DFT results

crystal	symmetry	case	theory	result
CoRuGa	P63/mmc, hexagonal	-	OFR2	density 10.11 g/cm³; states at Fermi level 1.27 per eV per atom
NdFe6Ga6(101) slab	Immm, orthorhombic	-	r²SCAN	surface energy 1.5 J/m2
BaGe6N8	Imm2	-	AFQMC on cohesion (against r²SCAN)	correction by AFQMC to the cohesive energy 0.09 eV per atom
Nb2S	P4/nmm, tetragonal	-	r²SCAN	volume 18 Å³/atom
Ca7Zr(BO3)6	R-3, rhombohedral	-	the RPA on formation and cohesion (on r²SCAN's orbitals)	cohesive energy by the RPA 6.11 eV per atom
Fe4Ni5	I4/mmm	(301) surface	r²SCAN	work function 4.9 eV
TaMnCo4	F-43m, cubic	-	r²SCAN	density 10.62 g/cm³; energy above competing phases 36 meV/atom; cohesive energy 5.17 eV/atom; states at Fermi level 0.85 per eV per atom
bismuth monosulfide	P-3m1, trigonal	-	HSE06	calculated band gap 0.0 eV
NbNi15Sb4	P4/mmm, tetragonal	-	r²SCAN	energy of formation -0.1 eV/atom
fct iron platinum(102) slab	-	-	r²SCAN	work function 4.2 eV
LaCo2Ge2	I4/mmm, tetragonal	-	r²SCAN	lead of the lowest order, collinear or not, over parallel spins 25 meV per magnetic atom
fluorophenol(010) slab	P21, monoclinic	-	r²SCAN+rVV10	surface energy 0.2 J/m2